In4P3As (space group Pmm2, #25) by BEEF-vdW -> calculated largest Eg near the Fermi energy 0.357 eV, calculated energy gap between occupied and unoccupied states 0.357 eV
TiSi3O8 (space group C2, #5), neutral oxygen vacancy (site 1 of 4), 24-atom host supercell by TASK -> calculated largest Eg near the Fermi energy 4.728 eV, calculated energy gap between occupied and unoccupied states 4.728 eV
Sb2Se2Te (space group R-3m, #166), silver at the antimony position, site fraction 1/14 by r²SCAN50 (remark: doubtful) -> calculated largest Eg near the Fermi energy 1.872 eV, calculated energy gap between occupied and unoccupied states 1.872 eV
CsRbK2OI2 (space group I4mm, #107) by DD-PBE0 -> calculated largest Eg near the Fermi energy 3.999 eV, calculated energy gap between occupied and unoccupied states 3.999 eV
LiLuNiGe (space group F-43m, #216) by hybrid DFT (HSE06) -> calculated largest Eg near the Fermi energy 0.737 eV, calculated energy gap between occupied and unoccupied states 0.737 eV
Zn6SSe5 (space group Pmm2, #25), cadmium at the zinc position (site 3 of 4), site fraction 1/24 by HISS -> calculated largest Eg near the Fermi energy 2.865 eV, calculated energy gap between occupied and unoccupied states 2.865 eV
Sn3Ge6Si14P (space group P1, #1), dopants far apart by vdW-DF2 -> calculated largest Eg near the Fermi energy 0.208 eV, calculated energy gap between occupied and unoccupied states 0.000 eV
stannite-type CuMn2InSe4 (space group I-42m), neutral Mn vacancy, 32-atom cell by N12 -> calculated largest Eg near the Fermi energy 0.448 eV, calculated energy gap between occupied and unoccupied states 0.000 eV